[HSE06@PBE] double perovskite Ba₂LiO₆Re: computed VBM–CBM gap = 3.53 eV
[PBE] C₄Si₃Ti in R3m, No. 160, neutral interstitial hydrogen (Hᵢ), 32-atom supercell: computed largest E_g near the Fermi energy = 1.147 eV, computed ε(lowest unoccupied) − ε(highest occupied) = 0.000 eV
[CHGNet 0.3.0 (machine-learned potential)] GeHf₂O₆Sn, ultrathin sheet (remark: doubtful: the cell and its end members may not have kept one structure): alloy formation energy referenced to the corresponding SnHfO₃ and GeHfO₃ sheets = -4.258 meV atom⁻¹
[LDA] Li3Ga2 in R-3m: near-Fermi-level density of states (DOS, window half-width ≈ 0.2 eV) = 0.184 states/eV per atom
[PBEsol] CRe₂ in P6₃/mmc, No. 194, neutral interstitial carbon (Cᵢ), 24-site supercell, μ_Re at the Re-rich limit: formation enthalpy = 3.28 eV
[PBE] Ge₂SiSn in Fmm2, No. 42: near-Fermi-level density of states (DOS, window half-width ≈ 0.4 eV) = 0.370 states/eV per atom, ΔE_mix vs. Fmmm SnGe and Fmmm SiGe = 20.43 meV atom⁻¹
[PET-OMAD-S (machine-learned potential)] InMg₃Na₈Pb₄ in P6̄m2, No. 187: mean atomic volume = 28.8 Å³/atom
[TASK] Sn2GeSiO8 in Cmmm, neutral Sn vacancy, 24-atom cell (remark: doubtful): total spin magnetic moment of the cell = 4 Bohr magnetons
[r²SCAN] Cd₃Mg₂O₆Zn in Cm, No. 8: mass per unit volume = 5.437 g/cm^3, average distance from each atom to its closest neighbor = 2.034 Å, a = 17.90 Å, length of lattice vector b = 3.367 Å, c-axis length = 5.870 Å, lattice angle β of the conventional cell = 109.1 degrees
[PET-OMAD-S (machine-learned potential)] (110)-oriented zinc blende ClCu surface, thickness t = 5.6 Å: surface energy = -0.03 J m-2
[PBEsol] Ba₅O₆Sr in C2/m, No. 12, neutral oxygen vacancy (V_O) (next to 4 Ba and 2 Sr), 24-atom supercell (remark: doubtful: the moment doesn't fit the electron count, so bands are partly filled on this k-mesh): total spin magnetic moment of the cell = 1.008 Bohr magnetons, maximum local spin moment = 0.039 Bohr magnetons
[WC] YScN2 in P4/mmm, (110) surface, 11.8 Å film: electron affinity = 2.98 eV
[PBE+D3(BJ)] TiSn3S4Se4 in P3m1, Al substituting for Sn (next to 6 Se), 1 in 9: computed ε(lowest unoccupied) − ε(highest occupied) = 0.000 eV
[LDA] (100)-oriented CaN₂ surface in I4/mmm, No. 139, thickness t = 3.5 Å: near-Fermi-level density of states (DOS, window half-width ≈ 0.2 eV) = 0.496 states/eV per atom
[PBE] (110)-oriented NaPd₂Sc surface in P4/mmm, No. 123, thickness t = 4.6 Å: surface energy = 0.80 J m-2
[LDA] Al₁₀GaInN₆P₆ in P1, No. 1: ΔE_mix vs. Cm GaAl₅N₃P₃ and Cm InAl₅N₃P₃ = 2.894 meV atom⁻¹
[PBEsol] RuNiAl2 in P4/mmm: K_0 = 192 GPa
[r²SCAN+D3(BJ)] Ga5AlP2As4 in Pm, neutral Al-on-P antisite (next to 1 Al and 3 Ga), 24-atom cell, from the pure elements (remark: doubtful: it includes the strain energy of another functional's geometry): formation enthalpy = 3.17 eV
[PBEsol+D3] TeI, sheet: electron affinity = 4.69 eV
[PBE] Ta2NbC3 in P-3m1, (10-10) surface, 5.4 Å film: work function Φ = 4.32 eV
[MACE-MPA-0 (machine-learned potential)] (001)-oriented AlInO₃ surface in C2/m, No. 12, thickness t = 11.7 Å: surface energy = 1.37 J m-2
[PBEsol] (110)-oriented N₃NaSi₂ surface in Cmc2₁, No. 36, thickness t = 9.5 Å: computed VBM–CBM gap = 3.10 eV
[LDA] white tin (Sn): near-Fermi-level density of states (DOS, window half-width ≈ 0.2 eV) = 0.509 states/eV per atom, average Fermi velocity = 12.26 10⁵ m/s
[PBEsol+D3(BJ)] Mg₄O₈PbSn in F4̄3m, No. 216: CBM effective mass = 0.17 m_0